Computed values

Si at the Σ3 (112)[1-10] symmetric tilt grain boundary (coherent twin) in bcc W, W-site substitution, solute areal density 8.13 nm⁻²; PBEsol+SOC + Landauer transport (remark: the same calculation in r2SCAN missed its lab check on pure metals' clean boundaries; the solute changed the boundary's structure; may not be converged); excess specific resistance relative to the clean boundary 0.96 fΩ m²; area-normalized resistance 2.15 fΩ m²; mean electron reflectance 62.7 %; G/A (Landauer) 0.2921 ×10¹⁵ S/m²
Ag-decorated Σ3(112)/[1-10] STGB in fcc-Ir, Ir-site substitution, solute areal density 2.76 nm⁻²; LAK + Landauer transport (remark: the same calculation in r2SCAN missed its lab check on pure metals' clean boundaries; may not be converged); excess specific resistance relative to the clean boundary 0.082 fΩ m²; area-normalized resistance 0.685 fΩ m²; mean electron reflectance 57.4 %; G/A (Landauer) 0.8381 ×10¹⁵ S/m²
tungsten substituting for Al at the (211) twin boundary in θ-CuAl2, solute coverage 1.36 atoms/nm²; LAK + Landauer transport (remark: the same calculation in r2SCAN missed its lab check on pure metals' clean boundaries; may include another fault beside the boundary; may not be converged); excess specific resistance relative to the clean boundary 0.099 fΩ m²; area-normalized resistance 1.05 fΩ m²; mean electron reflectance 49.4 %; G/A (Landauer) 0.4719 ×10¹⁵ S/m²
Ag substituting for Al at the Σ3 (111)[1-10] symmetric tilt grain boundary in CsCl-type NiAl, 7.04 solute atoms per nm²; PBEsol + Landauer transport (remark: the same calculation in r2SCAN missed its lab check on pure metals' clean boundaries; may not be converged); excess specific resistance relative to the clean boundary 0.136 fΩ m²; area-normalized resistance 0.815 fΩ m²; mean electron reflectance 46.9 %; G/A (Landauer) 0.5757 ×10¹⁵ S/m²
Ni-doped Σ7 (321)[-111] symmetric tilt grain boundary of fcc Rh, Rh-site substitution, solute areal density 3.7 nm⁻²; LDA + Landauer transport (remark: the same calculation in r2SCAN missed its lab check on pure metals' clean boundaries; what a magnetic solute adds depends strongly on the functional; the functionals differ on the solute's moment; may not be converged; its magnetic state is unsure); excess specific resistance relative to the clean boundary -0.049 fΩ m²; area-normalized resistance 0.457 fΩ m²; mean electron reflectance 51.2 %; G/A (Landauer) 1.122 ×10¹⁵ S/m²
Σ5 (310) symmetric tilt grain boundary about the [001] axis in L12 Al3Sc, with Zn substituting for Sc, solute coverage 0.95 atoms/nm²; LAK + Landauer transport (remark: the same calculation in r2SCAN missed its lab check on pure metals' clean boundaries; may not be converged); excess specific resistance relative to the clean boundary -0.020 fΩ m²; area-normalized resistance 1.79 fΩ m²; mean electron reflectance 50.8 %; G/A (Landauer) 0.2844 ×10¹⁵ S/m²
tungsten at the Σ17 (410)[001] symmetric tilt grain boundary in fcc copper, Cu-site substitution, solute areal density 1.26 nm⁻²; PBEsol + Landauer transport (remark: the same calculation in r2SCAN missed its lab check on pure metals' clean boundaries; may not be converged); excess specific resistance relative to the clean boundary 0.283 fΩ m²; area-normalized resistance 0.411 fΩ m²; mean electron reflectance 31.9 %; G/A (Landauer) 0.7757 ×10¹⁵ S/m²
W at the Σ9 (221)[1-10] symmetric tilt grain boundary in bcc Mo, substituting for Mo, 3.36 solute atoms per nm²; LAK + Landauer transport (remark: the same calculation in r2SCAN missed its lab check on pure metals' clean boundaries; the solute hardly binds there; the solute's site lies off the boundary plane; may not be converged); excess specific resistance relative to the clean boundary -0.001 fΩ m²; area-normalized resistance 0.943 fΩ m²; mean electron reflectance 52.0 %; G/A (Landauer) 0.5518 ×10¹⁵ S/m²